DFT results

CdZnLa (P6₃/mmc) was studied in HSE06 (remark: doubtful: the cell and its end members may not have kept one structure), where its formation energy referenced to the P6/mmm phases of LaCd₂ and LaZn₂ equals 17.71 meV/atom.
La2Zn3Cd (P-6m2) was studied in HSE06 (remark: doubtful: the cell and its end members may not have kept one structure), where its formation energy referenced to the P6/mmm phases of LaCd₂ and LaZn₂ equals 16.51 meV/atom.